Calculated properties

1. AgHg2GaS4 [I-42m]: an optimally tuned hybrid (PBE-based, with a spin-orbit correction) calculated smallest vertical gap minus fundamental gap at the optimally tuned hybrid level 0.00 eV
2. Ba2ZnO3 [C2/c]: an optimally tuned hybrid (PBE-based, with a spin-orbit correction) calculated smallest vertical gap minus fundamental gap at the optimally tuned hybrid level 0.01 eV
3. Rh2O3 [R-3c]: an optimally tuned hybrid (PBE-based, with a spin-orbit correction) calculated smallest vertical gap minus fundamental gap at the optimally tuned hybrid level 0.20 eV
4. Y2O2Te [I4/mmm]: an optimally tuned hybrid (PBE-based, with a spin-orbit correction) calculated smallest vertical gap minus fundamental gap at the optimally tuned hybrid level 1.13 eV
5. BaAg2GeS4 [I-42m]: an optimally tuned hybrid (PBE-based, with a spin-orbit correction) calculated smallest vertical gap minus fundamental gap at the optimally tuned hybrid level 0.50 eV
6. BaCuSeF [P4/nmm]: an optimally tuned hybrid (PBE-based, with a spin-orbit correction) calculated smallest vertical gap minus fundamental gap at the optimally tuned hybrid level 0.00 eV
7. LaB2O4Cl [P-1]: an optimally tuned hybrid (PBE-based, with a spin-orbit correction) calculated smallest vertical gap minus fundamental gap at the optimally tuned hybrid level 0.00 eV
8. KGa(SO4)2 [C2/m]: an optimally tuned hybrid (PBE-based, with a spin-orbit correction) calculated smallest vertical gap minus fundamental gap at the optimally tuned hybrid level 0.12 eV